Calculated properties

Task: estimate the r2SCAN+rVV10 result for KAgHgCl4 (P21/m).
Answer: nearest-neighbour Hg–Cl distance 2.43 Å, nearest-neighbour Ag–Cl distance 2.54 Å and nearest-neighbour K–Cl distance 3.06 Å

Q: What does r2SCAN give for Rb3Na2InF9 (P-3m1)?
A: The nearest-neighbour In–F distance is 2.07 Å, the nearest-neighbour Na–F distance is 2.20 Å and the nearest-neighbour Rb–F distance is 3.03 Å.

Task: estimate the r2SCAN result for LaAcPd2P2 (P-3m1).
Answer: nearest-neighbour Pd–P distance 2.49 Å, nearest-neighbour La–P distance 3.17 Å and nearest-neighbour Ac–Pd distance 3.26 Å

Q: What does r2SCAN give for La5Mg2In (I4/mmm)?
A: The nearest-neighbour La–In distance is 3.49 Å, the smallest lanthanum–lanthanum separation d_min is 3.49 Å and the nearest-neighbour La–Mg distance is 3.49 Å.

Q: What does r2SCAN give for K3LiPb2O6 (C2/m)?
A: The nearest-neighbour Pb–O distance is 2.21 Å, the nearest-neighbour Li–O distance is 2.30 Å and the nearest-neighbour K–O distance is 2.65 Å.

Task: estimate the r2SCAN+U result for SrMnNpO5 (P-1).
Answer: nearest-neighbour Mn–O distance 1.99 Å, nearest-neighbour Np–O distance 2.01 Å and nearest-neighbour Sr–O distance 2.52 Å

Task: estimate the r2SCAN+rVV10 result for Cs7SbH2Br2 (Imm2).
Answer: nearest-neighbour Cs–H distance 2.89 Å, nearest-neighbour Cs–Br distance 3.40 Å and nearest-neighbour Cs–Sb distance 4.09 Å

Q: What does r2SCAN give for LaRhF7 (P21/c)?
A: The nearest-neighbour Rh–F distance is 1.89 Å and the nearest-neighbour La–F distance is 2.30 Å.

Task: estimate the r2SCAN result for MgMnAu6 (C2/m).
Answer: smallest gold–gold separation d_min 2.87 Å, nearest-neighbour Mn–Au distance 2.88 Å and nearest-neighbour Mg–Au distance 2.89 Å

Task: estimate the r2SCAN result for Sr8ZnAl2 (C2/m).
Answer: nearest-neighbour Sr–Al distance 3.33 Å and nearest-neighbour Sr–Zn distance 3.45 Å

Task: estimate the r2SCAN result for Ti2NiIr9 (P4/mmm).
Answer: smallest iridium–iridium separation d_min 2.69 Å, nearest-neighbour Ni–Ir distance 2.69 Å and nearest-neighbour Ti–Ir distance 2.70 Å

Q: What does r2SCAN+rVV10 give for cesium sulfide (Cs2S) (P63/mmc)?
A: The nearest-neighbour Cs–S distance is 3.34 Å and the smallest cesium–cesium separation d_min is 3.81 Å.

Task: estimate the r2SCAN result for MgCo6Ge6 (Immm).
Answer: nearest-neighbour Co–Ge distance 2.38 Å, smallest germanium–germanium separation d_min 2.47 Å and nearest-neighbour Mg–Ge distance 2.57 Å

Task: estimate the r2SCAN result for CrPd6Pt2 (P-1).
Answer: smallest platinum–platinum separation d_min 2.70 Å, nearest-neighbour Cr–Pd distance 2.72 Å and smallest palladium–palladium separation d_min 2.74 Å

Task: estimate the r2SCAN result for SrPt2Zn2 (I4/mmm).
Answer: nearest-neighbour Pt–Zn distance 2.53 Å and nearest-neighbour Sr–Zn distance 3.21 Å

Q: What does r2SCAN+rVV10 give for Rb3La3HfTe8 (R-3m)?
A: The nearest-neighbour Hf–Te distance is 2.94 Å, the nearest-neighbour La–Te distance is 3.21 Å and the nearest-neighbour Rb–Te distance is 3.62 Å.

Q: What does r2SCAN give for Sc8In (I4/mmm)?
A: The nearest-neighbour Sc–In distance is 3.18 Å and the smallest scandium–scandium separation d_min is 3.21 Å.

Q: What does r2SCAN+U give for Mg2FeWO6 (P1)?
A: The nearest-neighbour W–O distance is 1.87 Å, the nearest-neighbour Fe–O distance is 1.98 Å and the nearest-neighbour Mg–O distance is 2.00 Å.

Task: estimate the r2SCAN result for Ta12Sn3Sb (Pmmm).
Answer: smallest tantalum–tantalum separation d_min 2.64 Å, nearest-neighbour Ta–Sb distance 2.94 Å and nearest-neighbour Ta–Sn distance 2.95 Å

Q: What does r2SCAN+U give for Cs2RbVOF5 (I4mm)?
A: The nearest-neighbour V–O distance is 1.64 Å, the nearest-neighbour V–F distance is 1.94 Å, the nearest-neighbour Rb–F distance is 2.66 Å and the nearest-neighbour Cs–F distance is 3.20 Å.

Task: estimate the r2SCAN result for SrPd2In2 (P4/nmm).
Answer: nearest-neighbour Pd–In distance 2.65 Å and nearest-neighbour Sr–Pd distance 3.42 Å

Task: estimate the r2SCAN result for AgCuRuF6 (P42nm).
Answer: nearest-neighbour Ru–F distance 1.93 Å, nearest-neighbour Cu–F distance 2.03 Å and nearest-neighbour Ag–F distance 2.27 Å

Task: estimate the r2SCAN result for potassium erbium double sulfate (KEr(SO4)2) (P21/c).
Answer: nearest-neighbour S–O distance 1.47 Å, nearest-neighbour Er–O distance 2.22 Å and nearest-neighbour K–O distance 2.59 Å

Q: What does r2SCAN give for MnRh2Pt3 (C2/c)?
A: The nearest-neighbour Mn–Pt distance is 2.70 Å, the smallest platinum–platinum separation d_min is 2.70 Å and the nearest-neighbour Rh–Pt distance is 2.71 Å.

Task: estimate the r2SCAN result for ordered PdSe0.5S0.5 (P-4m2).
Answer: nearest-neighbour Pd–S distance 2.35 Å and nearest-neighbour Pd–Se distance 2.43 Å

Task: estimate the r2SCAN result for CeCuPH (P-3m1).
Answer: nearest-neighbour Cu–H distance 1.67 Å, nearest-neighbour Cu–P distance 2.35 Å, nearest-neighbour Ce–H distance 2.36 Å and nearest-neighbour Ce–P distance 2.98 Å

Task: estimate the r2SCAN result for PmAlH6 (R-3m).
Answer: nearest-neighbour Al–H distance 1.71 Å and nearest-neighbour Pm–H distance 2.36 Å

Q: What does r2SCAN+U give for Mg3Ni3MnO8 (R-3m)?
A: The nearest-neighbour Mn–O distance is 1.91 Å, the nearest-neighbour Mg–O distance is 2.08 Å and the nearest-neighbour Ni–O distance is 2.10 Å.

Q: What does r2SCAN+rVV10 give for Cs6AgBr5 (C2/m)?
A: The nearest-neighbour Cs–Br distance is 3.58 Å and the nearest-neighbour Cs–Ag distance is 3.68 Å.

Task: estimate the r2SCAN+rVV10 result for C15H11BrN2O (P-1).
Answer: nearest-neighbour H–N distance 1.04 Å, nearest-neighbour C–H distance 1.08 Å, nearest-neighbour C–O distance 1.24 Å, nearest-neighbour C–N distance 1.30 Å, smallest carbon–carbon separation d_min 1.38 Å and nearest-neighbour C–Br distance 1.90 Å

Task: estimate the r2SCAN result for Cs3Re2SF10 (I4/mmm).
Answer: nearest-neighbour Re–F distance 1.94 Å, nearest-neighbour Re–S distance 2.13 Å and nearest-neighbour Cs–F distance 3.08 Å

Q: What does r2SCAN give for Y2PdAu (P21/m)?
A: The nearest-neighbour Y–Pd distance is 2.92 Å, the nearest-neighbour Pd–Au distance is 2.93 Å and the nearest-neighbour Y–Au distance is 2.97 Å.